First-principles data

## Zr2Hf3S5Se5 (space group P3m1, No. 156), neutral point defect S_{Se} (site 1 of 5), 45-atom host supercell
r2SCAN+D3(BJ) results
mean radial shift ⟨Δr⟩ of the defect's first neighbours (negative if inward): -0.035 angstrom
displacement d_max of the most displaced host atom: 0.036 angstrom

## ZnCdBeTe3 (space group P3m1, No. 156), neutral point defect Te_{Cd}, 24-atom host supercell
HSE06 hybrid DFT results
mean radial shift ⟨Δr⟩ of the defect's first neighbours (negative if inward): 0.114 angstrom
displacement d_max of the most displaced host atom: 0.460 angstrom

## NiPd7 (space group Fm-3m, No. 225), neutral point defect v_{Pd} (next to 12 Pd), 32-atom host supercell
r2SCAN meta-GGA results
mean radial shift ⟨Δr⟩ of the defect's first neighbours (negative if inward): -0.050 angstrom
displacement d_max of the most displaced host atom: 0.050 angstrom

## LaMg4Ca3 (space group P4/mmm, No. 123), neutral point defect La_{Mg} (next to 4 Ca and 4 La), 32-atom host supercell
r2SCAN meta-GGA results
mean radial shift ⟨Δr⟩ of the defect's first neighbours (negative if inward): 0.086 angstrom
displacement d_max of the most displaced host atom: 0.218 angstrom

## Ca2SnBi4 (space group I4/mmm), neutral Bi vacancy, 28-atom cell
r2SCAN meta-GGA results
mean radial shift ⟨Δr⟩ of the defect's first neighbours (negative if inward): -0.019 angstrom
displacement d_max of the most displaced host atom: 0.104 angstrom

## Cd2SeTe (space group P-4m2, No. 115), neutral point defect Se_{Te}, 32-atom host supercell
r2SCAN meta-GGA results
mean radial shift ⟨Δr⟩ of the defect's first neighbours (negative if inward): -0.134 angstrom
displacement d_max of the most displaced host atom: 0.134 angstrom

## TaZr2HfSe8 (space group C2/m, No. 12), neutral point defect v_{Se} (site 1 of 4), 24-atom host supercell
r2SCAN+D3(BJ) results
mean radial shift ⟨Δr⟩ of the defect's first neighbours (negative if inward): 0.352 angstrom
displacement d_max of the most displaced host atom: 0.512 angstrom

## Al9Cu2Ir (space group P4/mmm, No. 123), neutral point defect v_{Cu}, 48-atom host supercell
r2SCAN meta-GGA results
mean radial shift ⟨Δr⟩ of the defect's first neighbours (negative if inward): 0.005 angstrom
displacement d_max of the most displaced host atom: 0.060 angstrom

## In4RhIr3 (space group I4/mmm, No. 139), neutral point defect v_{Ir} (8-fold site), 32-atom host supercell
r2SCAN meta-GGA results
mean radial shift ⟨Δr⟩ of the defect's first neighbours (negative if inward): -0.063 angstrom
displacement d_max of the most displaced host atom: 0.063 angstrom

## BaEuFe2O5 (space group P4/mmm), neutral O vacancy (site 2 of 2), 36-atom cell
DFT (PBEsol) results
remark: not the ground state
mean radial shift ⟨Δr⟩ of the defect's first neighbours (negative if inward): 0.047 angstrom
displacement d_max of the most displaced host atom: 0.103 angstrom

## Pt4S2Se5Te (space group P3m1), neutral Pt vacancy (site 3 of 4), 36-atom cell
r2SCAN+D3(BJ) results
mean radial shift ⟨Δr⟩ of the defect's first neighbours (negative if inward): 0.130 angstrom
displacement d_max of the most displaced host atom: 0.245 angstrom

## La2SrP (space group Cm, No. 8), neutral point defect v_{P}, 36-atom host supercell
r2SCAN meta-GGA results
mean radial shift ⟨Δr⟩ of the defect's first neighbours (negative if inward): -0.031 angstrom
displacement d_max of the most displaced host atom: 0.067 angstrom

## Zn8S4Se3Te (space group Pmm2, No. 25), neutral point defect S_{Se} (site 2 of 2), 32-atom host supercell
r2SCAN meta-GGA results
mean radial shift ⟨Δr⟩ of the defect's first neighbours (negative if inward): -0.084 angstrom
displacement d_max of the most displaced host atom: 0.089 angstrom

## Co2Fe3 (space group I4/mmm, No. 139), neutral point defect v_{Fe} (next to 4 Co and 4 Fe), 25-atom host supercell
r2SCAN meta-GGA results
mean radial shift ⟨Δr⟩ of the defect's first neighbours (negative if inward): -0.045 angstrom
displacement d_max of the most displaced host atom: 0.068 angstrom

## AlRuNbMg (space group F-43m, No. 216), neutral point defect Al_{Nb}, 32-atom host supercell
r2SCAN meta-GGA results
mean radial shift ⟨Δr⟩ of the defect's first neighbours (negative if inward): -0.016 angstrom
displacement d_max of the most displaced host atom: 0.083 angstrom

## In4NP3 (space group P3m1, No. 156), neutral point defect v_{P} (site 3 of 3), 32-atom host supercell
r2SCAN meta-GGA results
mean radial shift ⟨Δr⟩ of the defect's first neighbours (negative if inward): -0.091 angstrom
displacement d_max of the most displaced host atom: 0.228 angstrom